Calculated properties

AgGaTe2(110) on rhombohedral GeTe(11-20) was studied in r2SCAN+rVV10 with HSE06 band edges (remark: this method missed its lab check), where its hole barrier from AgGaTe2 into GeTe equals -0.57 eV and its electron barrier from GeTe into AgGaTe2 equals -0.12 eV.

Within r2SCAN+U+rVV10 shifted to the HSE06 gap, Fe2Rb2Cl7 (C2/m) is found to have a photon energy hν at the 10 per micron onset of direct absorption of 1.25 eV, an α_dir(589 nm) of 0.00 per μm and an ideal solar cell efficiency for a 0.5 μm thick absorber with direct absorption only of 7.5 %.

Within r2SCAN with spin–orbit coupling, FeCrB3 (Cmcm) is found to have a Cr orbital magnetic moment (spin quantization axis along c) of -0.006 μB, a Fe orbital magnetic moment (spin quantization axis along c) of 0.019 μB, an orbital moment μL of Cr for b-axis magnetisation of -0.014 μB and an orbital moment μL of Fe for b-axis magnetisation of 0.026 μB.

An Al interstitial in Al3GaP4 (P-43m) was studied in r2SCAN with HSE06 band edges (remark: further charges may be stable), where its charge-state transition level (3+/+) referenced to the VBM equals 0.89 eV and its charge-state transition level (3+/+) under the CBM equals 1.43 eV.

Within r2SCAN with spin–orbit coupling, GaCo6B2 (Immm) is found to have an anisotropy constant K of 0.25 MJ/m³, a magnetic anisotropy ΔE of 0.022 meV per magnetic atom, a μ₀H_K of 0.63 T, a hardness parameter κ of 0.56 and a theoretical (BH)_max of 198 kJ/m³.

AlLu3O6 (R-3) was studied in GW (G0W0 from r2SCAN), where its calculated lowest direct bandgap equals 7.07 eV, its calculated band-gap energy (incl. SOC) equals 6.76 eV and its calculated minimum direct band gap with spin-orbit coupling equals 6.88 eV.

Substitutional C on the O site in bodieite (Bi2SO10Te2) (8f site at (0.2, 0.39, 0.01), most favorable growth conditions for the defect) was studied in r2SCAN with HSE06 band edges (remark: further charges may be stable), where its E_form at the VBM (q = +2) equals -0.38 eV.

Within r2SCAN, Mn2Pd6Au (Fmmm) is found to have an Au quadrupolar coupling magnitude of 97.1 MHz and a highest zero-field quadrupole resonance frequency of the Au nuclei of 48.7 MHz.

Within r2SCAN, Ga2Pt2PdY (P-3m1) is found to have an electric field gradient (EFG) Vzz at platinum nuclei of 16.0 ×10²¹ V/m² and a (Vxx − Vyy)/Vzz at the Pt site of 0.00.

Ag3La2 (Cmcm) was studied in r2SCAN, where its volume equals 26.4 Å³ per atom.

Substitutional Sn on the Bi site in ScBiSr2O6 (P21/c) (in the growth environment that most promotes this defect) was studied in r2SCAN with HSE06 band edges, where its E_form (EF at midgap) equals 0.27 eV.

ZnMgO2 (R-3m) was studied in GW (G0W0 from r2SCAN), where its calculated VBM–CBM gap equals 5.44 eV. In experiments on Mg0.5Zn0.5O (alloy), the band gap is 4.5 eV (film, metastable solid solution).